Within DFT (r2SCAN), a Br<sub>O</sub> center in bixbyite indium oxide in Ia-3, No. 206 (q = +1) is found to have a q<sub>Bader</sub>(In) for one atom 2.5 Å from the defect center of 1.85 e, a q<sub>Bader</sub>(In) averaged over 2 atoms 2.6 Å from the defect center of 1.87 e, a q<sub>Bader</sub>(In) for one atom 2.7 Å from the defect center of 1.88 e, a q<sub>Bader</sub>(O) for one atom 2.7 Å from the defect center of -1.28 e, a q<sub>Bader</sub>(O) for one atom 2.9 Å from the defect center of -1.28 e and a q<sub>Bader</sub>(O) averaged over 2 atoms 3.0 Å from the defect center of -1.28 e.
Within DFT (r2SCAN), the In<sub>Hf</sub>–F<sub>O</sub> center in monoclinic hafnium oxide (charge 0, on the O site with 3 Hf at 2.04 to 2.14 Å, atom: In with 6 O at 2.10 to 2.33 Å and 1 F at 2.37 Å, part of the defect) is found to have a net Bader charge on In in the ground state of 2.02 e.
Cleavage through a sheet of In on Si sites in the (100) plane of Si in Fd-3m (1.69 In per nm² or 1 per 4 primitive cells of the plane, neutral cell, cut between atomic planes 1.36 Å apart, with In on the relaxed surface after cleaving) was studied in DFT (r2SCAN), where its Bader charge on In equals 0.43 e, its closest In-Si contact equals 2.597 Å, its height h_In above the highest host surface atom equals -0.37 Å and its magnetic moment on the In atom equals 0.01 Bohr magnetons.
In_Zn at the (111) CTB in zinc selenide in F-43m, No. 216 (rotation twin, q = +1) was studied in DFT (r2SCAN), where its indium Bader net charge at the nearest site to the fault plane equals 1.16 e, its distance between indium and its closest atom, for In on the site nearest the fault plane equals 2.591 Å, its Bader charge on In in the bulk-like region far from the fault equals 1.16 e and its nearest-neighbor distance of In far from the fault equals 2.589 Å.
Within r2SCAN+rVV10, one In atom on a free-standing h-BN sheet, one layer thick, with a 21.8° grain boundary built from 5-7 dislocation cores with N-N bonds (adsorption from the upper side, relaxed) is found to have a Bader charge on the In atom of 0.69 e, a Hirshfeld magnetic moment of In of 0.01 Bohr magnetons, a N↑ − N↓ of 1 Bohr magnetons and a shortest indium–nitrogen distance of 2.29 Å.
Within DFT (r2SCAN), a vacancy of As in CuAu-I ordered InGaAs2 in P-4m2 (In and Ga in alternate (001) planes (the real alloy is mostly random), charge +1) (remark: the vacancy's electrons may be shared out unevenly) is found to have a q<sub>Bader</sub>(In) averaged over 2 atoms 2.1 Å from the defect center of 0.49 e, a q<sub>Bader</sub>(Ga) averaged over 2 atoms 3.0 Å from the defect center of 0.60 e, a q<sub>Bader</sub>(As) averaged over 2 atoms 3.9 Å from the defect center of -0.66 e, a q<sub>Bader</sub>(As) averaged over 4 atoms 4.0 Å from the defect center of -0.69 e and a q<sub>Bader</sub>(As) averaged over 6 atoms 4.3 Å from the defect center of -0.69 e.
A surface In atom (bonded to 3 P, and to Cl of the adsorbate; 0.3 Å below the adsorbate-free surface's top heavy atom) beside reacted HCl (split into Cl (on In) and H (on P)) on bare InP(110) (coverage 0.68 per nm²) was studied in r2SCAN on r2SCAN+rVV10 geometries (remark: other products may be lower), where its net Bader charge of the indium atom in the ground state equals 1.07 e and its In Bader charge (core-hole state, incl. hole charge) equals 1.24 e.
an extra In atom in hydrogenated amorphous silicon carbonitride (SiCN:H) with 39% H (charge +1, mean over cells) was studied in DFT (r2SCAN) (remark: the glass is a bond-switching model), where its QTAIM charge of In at the start of migration equals 0.75 e, its total magnetization at the starting point of the migration path equals 0 Bohr magnetons, its NN distance of In (initial state, IS, of the migration path) equals 2.50 Å and its strain energy of the glass in the initial state of migration equals 0.44 eV.
Within DFT (r2SCAN), In diffusion by exchange with a vacancy in titanium trialuminide in I4/mmm, No. 139 (substitutional on the Al site, paired with V_Al) is found to have a Bader charge of In in the lowest-energy configuration of -1.12 e, a μ(In) in the lowest-energy state of 0.0 Bohr magnetons, a ground-state relaxation volume of 4.6 Å3, a nearest indium-aluminum separation in the lowest-energy state of 2.74 Å and a nearest indium-titanium separation in the lowest-energy state of 2.87 Å.
an interstitial In atom in sp²-bonded a-BN (q = +1, mean over supercells) was studied in DFT (r2SCAN) (remark: the glass is a bond-switching model), where its Bader charge of In at the migration saddle point equals 0.80 e, its transition-state total magnetic moment for migration equals 0 Bohr magnetons, its nearest-neighbor distance of In at the transition state of migration equals 2.36 Å and its glass strain energy at the top of the migration barrier equals -0.28 eV.
one In atom on suspended single-layer 1H-MoS<sub>2</sub> with a pair of neighbouring V_S in the upper face (adsorption from the upper side, relaxed) was studied in r2SCAN+rVV10, where its Bader charge on the In atom equals 0.56 e, its Hirshfeld magnetic moment of In equals 0.01 Bohr magnetons, its N↑ − N↓ equals 1 Bohr magnetons, its shortest indium–sulfur distance equals 3.12 Å and its shortest indium–molybdenum distance equals 3.37 Å.
Within DFT (r2SCAN), an In<sub>Si</sub> center in nickel monosilicide in Pnma, No. 62 is found to have a Bader charge on In of 0.59 e, a magnetic moment on the In atom of 0.0 Bohr magnetons, a relaxation volume ΔV<sub>rel</sub> of 9.0 Å3, a closest In-Ni contact of 2.47 Å and a closest In-Si contact of 2.77 Å.
Within r2SCAN on r2SCAN+rVV10 geometries, an In atom (in CH3In; bonded to C, and to 4 W of the surface) of reacted InMe3 (split into CH3In (on W) and 2 × CH3 (on W)) on clean (110) surface of tungsten (surface coverage 0.88 nm⁻²) (remark: other products may be lower) is found to have a net Bader charge of the indium atom in the ground state of 0.41 e, an In Bader charge (core-hole state, incl. hole charge) of 0.23 e and a Bader electrons gained by the adsorbate upon core-hole creation (overestimates the charge transfer) of 1.14.
Within DFT (r2SCAN), W on Ga's site in InGaZnO4 in P2/m (Ga and Zn ordered in rows, charge +3) is found to have a q<sub>Bader</sub>(In) for one atom 3.7 Å from the defect center of 1.95 e.